Task: estimate the r2SCAN+rVV10 result for a zero-bias junction of w-Al0.67Sc0.33N(0001) with Ti-terminated TiN(111) on both sides (8 cation planes thick, ordered alloy with zigzag chains of the rarer cation, rock-salt TiN strained to fit the film, single domain, with Al in place of the metal of the electrode's first plane at its top interface, polarized toward the top interface, at the interface that the polarization points away from) (remark: not checked against measurements; the electrode is strained by up to 5.6%).
Answer: number of contacts per unit area between film Sc and electrode Ti atoms 14.5 per nm², minimum Sc(film)–Ti(electrode) interatomic distance d_min 2.69 Å and average contact length d_avg from scandium in the film to titanium in the electrode 3.18 Å